Simulation summary

monoclinic La2SnI8 [C2/m] / r²SCAN+rVV10 / shear modulus: 9 GPa / Young's modulus (Y): 23 GPa
monoclinic Cu2ZnGeS4 [Pc] / DFT (r2SCAN) / cell volume per atom: 18.6 Å³ per atom
monoclinic CuSn2As3(010) surface [Cc] / DFT (r2SCAN) (remark: on (010), next to As and Sn) / DFT-r2SCAN reaction barrier for H2 dissociation starting from the free molecule and clean surface: 0.5 eV / r2SCAN energy of H2 fragments coadsorbed on neighboring sites: -0.58 eV / H2 dissociation TS energy (r2SCAN): 0.50 eV
kesterite Ag2ZnSiSe4 / HSE06 with spin-orbit coupling where it matters, at 300 K / HSE06 density-of-states hole mass mdh: 1.58 m₀
cubic PmAg4Cd(111) surface [F-43m] / RPA, on RPBE's structures / adsorption energy of CO in the random phase approximation: -0.71 eV
triclinic TbCuW2O8 [P-1], interstitial B atom (B(i)) / r²SCAN, against HSE06's band edges (remark: 4f levels left out) / acceptor transition level relative to the valence band maximum: 2.03 eV / depth of the deepest CTL from the closest band edge: 1.26 eV
monoclinic NiAsS3 [C2/m] / r²SCAN+rVV10 / magnetic moment per atom: 0.00 Bohr magnetons per atom
orthorhombic Er2TeS2 [Pnma] / r²SCAN+rVV10 (remark: 4f moments left out) / magnetic moment per atom: 0.00 Bohr magnetons per atom